Simulation summary

Compound & Symmetry & System & Functional & Calculated band gap E$_{g}$ [eV] \\
\hline
trigonal GaAl$_{2}$ & #164 & +1.5% uniaxial strain along [0001] & PBEsol+SOC & 0.00 \\